We ran r2SCAN+rVV10 on the reaction N-SiH(NMe2)2* + N → N-Si(NMe2)2* + NH (hydrogen abstraction by a radical; following N-H* + SiH(NMe2)3 → N-SiH(NMe2)2* + HNMe2; the grafted Si is bonded to one NH of the surface) on (0001) face of β-Si3N4 bearing 6.0 NH2 and 6.0 NH per 100 Å² (simulation cell of area 1.50 nm²) (remark: not checked against measurements; no other adsorption site was searched) and found that its pre-reaction adsorption energy (negative = energetically favorable) is -0.13 eV. We ran ωB97X-D3(BJ) on the reaction Si(CH3)3(N(CH3)2) + PH3 → CH3Si(CH3)2PH2 + HN(CH3)2 in the gas phase and found that its ΔS of reaction at 1 bar and 298 K is 20.5 J/(mol K) and its zero-point energy correction to the reaction enthalpy is 10.3 kJ/mol. We ran r2SCAN ΔSCF on r2SCAN+rVV10 geometries on an F atom (bonded to C; one of 6 alike) of intact adsorbed hexafluoroacetylacetone (enol) on hydroxyl-terminated wurtzite ZnO(0001) with bridging OH at a surface density of 5.6 nm⁻² (at a coverage of 0.92/nm²) (remark: not checked against measurements; the slab has an unscreened polarization field; a bond of the surface opens) and found that its F 1s binding energy shift with respect to F bonded to C in Hhfac vapor, average of 6 like atoms is -3.30 eV, its initial-state part of the F 1s shift (relative to F bonded to C in gaseous Hhfac, a mean over 6 such atoms) is -2.17 eV and its final-state (screening) part of the F 1s shift (relative to F bonded to C in gaseous Hhfac, a mean over 6 such atoms) is -1.13 eV. When a V_O-Ti_Ga pair in beta-Ga2O3 (C2/m, no. 12) (6 O around the Ga site (mean 2.00 Å) and 3 Ga around the O site (mean 1.87 Å), M = 1 μ_B for charge +2, 0 μ_B for charge +1, charge +2 in its metastable form) is calculated with HISS (remark: one charge is never the lowest (negative U); the pair isn't bound at some charges; the host also self-traps holes; such barriers missed their lab check, and real ones can be far lower), the height of the crossing point above the initial-state minimum in the configuration coordinate diagram, hole capture at q = +1 is 0.18 eV and the Marcus hole-capture barrier, q = +1 is 0.12 eV. When a W_Hf-N_O pair in ordered Hf0.5Zr0.5O2 (Pc, no. 7) (polar orthorhombic phase, Hf and Zr in alternate (001) planes, charge 0, spin 1/2, on the O site with 2 Hf and 1 Zr at a mean 2.11 Å, about C1 symmetry, nucleus: Zr with 7 O at 2.04 to 2.28 Å, 3.4 Å from the atom with the most spin) is calculated with hybrid DFT (HSE06), the integrated spin magnetization in the atom's Voronoi volume is 0.007 electrons, the integrated s spin density inside the atomic PAW sphere is 0.003 electrons and the d-orbital spin population in the atom's PAW sphere is 0.005 electrons. We ran r2SCAN with HSE06 band edges on Re on Li's site in ferroelectric LiNbO3 (R3c) (in the growth that favours it most, with chemical potentials relative to the elements of 0 eV for Re and -2.56 eV for Li) (remark: an unsure finite-size correction; not checked against measurements) and found that its energy of formation for net charge +6 with the electron chemical potential at the VBM is -15.81 eV and its energy of formation for net charge +5 with the electron chemical potential at the VBM is -13.77 eV. We ran DFT (r2SCAN) on the 12 O atoms (those within 4 Å of the defect) at an O vacancy (charge 0; the missing O was bonded to 2 In and 2 Zn; nearest metals Zn at 1.7 Å, In at 1.8 Å, In at 2.1 Å, Zn at 2.3 Å and Zn at 3.0 Å) in In-Zn-O in the amorphous phase (In:Zn at. ratio 1:1) (remark: not checked against measurements; a learned potential made the glass) and found that its mean initial-state chemical shift in O 1s binding energy with respect to the same sites in the defect-free host is 0.08 eV. We ran PBEsol on r2SCAN geometries on a Sb_i center in TiN (Fm-3m, no. 225) (remark: not checked against measurements; it pushes an atom of N off its site) and found that its heat of solution of Sb from bulk antimony is 14.23 eV. We ran G0W0@ωB97X-D3(BJ)//ωB97X-D3(BJ) on gaseous SiBr4 (name: silicon tetrabromide) (remark: not checked against measurements) and found that its negative of the energy of occupied level 6 relative to vacuum, counted from the highest, degenerate levels grouped is 24.7 eV and its negative of the energy of occupied level 7 relative to vacuum, counted from the highest, degenerate levels grouped is 25.8 eV. When a supported Bi_5 cluster on Mo(110) with a half-monolayer (2×1) adlayer of O in 3-fold hollows (best structure from the search, no reaction with the substrate) is calculated with RPBE (remark: the same calculation in r2SCAN+rVV10 missed its lab check; a larger cell may hold a lower, longer shape; rests on an intact structure that is metastable against reacting with the surface; a cluster changed between flat and heaped in this method; the flat form isn't level), the E_b/n relative to isolated adatoms (positive = attractive) is -0.11 eV, the detachment energy of one atom to an isolated adatom is -0.02 eV, the cluster binding energy per atom with respect to atoms in vacuum (> 0 if bound) is 2.13 eV and the reaction energy for dissociation into adsorbed fragments of 3 and 2 atoms is -0.39 eV. We ran HSE06 on r2SCAN+rVV10 geometries on antipolar orthorhombic (Pbca) HfO2 with Sc on 9.38% of the cation sites and V on 9.38% of the cation sites (stress-free, one quasi-random Hf26Sc3V3O64 cell) (remark: not checked against measurements) and found that its calculated band gap (counting any defect levels) is 3.10 eV. When a Ga atom (bonded to 4 O; 2.88 Å from the defect) at an O vacancy (charge 0; the missing O was bonded to 2 Ga and 1 Zn; nearest metals Ga at 1.5 Å, Ga at 1.5 Å, Zn at 2.0 Å, Ga at 2.9 Å and Zn at 3.5 Å) in a-In–Ga–Zn–O with cation ratio In:Ga:Zn = 1:3:2 is calculated with HSE06 on r2SCAN geometries (remark: such values missed their lab check; a learned potential made the glass), the ⁷¹Ga C_Q is 24.4 MHz. We ran rev-vdW-DF2//r2SCAN+rVV10 on the removal of one surface atom as AuF3(g) on bare Au(111) following fluorine adsorption, 13.7 × 10¹⁴ cm⁻² F added (cell area 0.87 nm²) (remark: not checked against measurements; a rebuilt layer, which a real surface needn't reach; an upper bound) and found that its energy cost of removal at the easiest site found, with any ligands abstracted from the surface is 2.58 eV. We ran HISS on a V_O-N_O pair in alpha-Al2O3 (spin-polarized, total moment 1 μB at charge state +2 and 0 μB at charge state +1, not the lowest-energy structure but a metastable one at charge state +1) (remark: this method missed its lab check) and found that its ε(2+/1+) − E_v is 2.68 eV and its E_c − ε(2+/1+) is 6.76 eV. When the reaction SiH3N(CH3)2* → N(CH3)2* + SiH3* on the Co/Si termination of CoSi(100) precovered by PF3 at 4.3 per nm² (A = 1.17 nm²) is calculated with optB88-vdW//rev-vdW-DF2 (remark: the same calculation in rev-vdW-DF2 missed its lab check on clean surfaces' barriers; only an estimate, as no saddle converged), the E_TS − E(gas-phase reactant) is 0.91 eV and the TS energy shift, covered minus clean surface, gas-referenced is 1.85 eV. We ran r2SCAN molecular dynamics on one impact of a neutral 50 eV Kr atom on clean (100) surface of silicon with buckled dimers in a p(2×2) arrangement (normal incidence, aimed 0.1 Å from the topmost Si atom, impact parameters 0.10 Å to top-layer Si and 1.82 Å to Si lying 1.4 Å below the top, slab temperature 0 K, at maximum force on the projectile) (remark: one trajectory, not a mean) and found that its F_net on the projectile is 42.9 eV/Å, its projectile distance to the closest silicon atom is 1.59 Å and its instantaneous projectile kinetic energy is 25.81 eV.